Computed values

Cs2 I6 Pd1 in No. 225 by r²SCAN+rVV10 -> density 5.24 g cm⁻³, energy relative to competing phases -29 meV per atom, cohesive energy (E_coh) 2.58 eV/atom
antiperovskite Co3SnC by DFT (PBEsol) -> density 9.38 g cm⁻³, Fermi-level density of states 0.79 per eV per atom
K2Sr2W3O12 in P1 by r2SCAN meta-GGA -> density 4.83 g cm⁻³, cohesive energy (E_coh) 5.94 eV/atom
Cs1 F4 H4 I1 in No. 119 by DFT (PBE) -> density 2.21 g cm⁻³, energy relative to competing phases 13 meV per atom, cohesive energy (E_coh) 3.15 eV/atom
Ba2 Cl2 N1 Na1 in No. 194 by r²SCAN+rVV10 -> density 4.09 g cm⁻³, energy relative to competing phases 31 meV per atom, cohesive energy (E_coh) 3.96 eV/atom
B2 Fe1 Mo2 in No. 71 by r2SCAN meta-GGA -> density 8.64 g cm⁻³, energy relative to competing phases 41 meV per atom, cohesive energy (E_coh) 6.07 eV/atom, Fermi-level density of states 0.40 per eV per atom; vs experimental value: B2 Fe1 Mo2 (P4/mbm): density = 8.441 g/cm³
Ni2In-type MnCoGe by r2SCAN meta-GGA -> density 8.10 g cm⁻³, energy relative to competing phases 67 meV per atom, cohesive energy (E_coh) 4.12 eV/atom, Fermi-level density of states 0.37 per eV per atom
3C-SiC in No. 216 by r2SCAN meta-GGA -> density 3.22 g cm⁻³, energy relative to competing phases -299 meV per atom, cohesive energy (E_coh) 6.44 eV/atom; vs experimental value: density = 3.2 g/cm³ (β, powder), cohesive energy = 6.15 eV per atom (zincblende)
CaPbCdCl6 in P-6 by r²SCAN+rVV10 -> density 4.73 g cm⁻³, energy relative to competing phases 86 meV per atom, cohesive energy (E_coh) 3.43 eV/atom
As2 Ra1 Rb4 in No. 11 by r²SCAN+rVV10 -> density 4.23 g cm⁻³, energy relative to competing phases -9 meV per atom, cohesive energy (E_coh) 2.22 eV/atom
Mn3O5 in P-1 by r²SCAN+U -> density 4.75 g cm⁻³, energy relative to competing phases 16 meV per atom
Heusler Co2VGa by r2SCAN meta-GGA -> density 8.47 g cm⁻³, cohesive energy (E_coh) 4.56 eV/atom, Fermi-level density of states 0.28 per eV per atom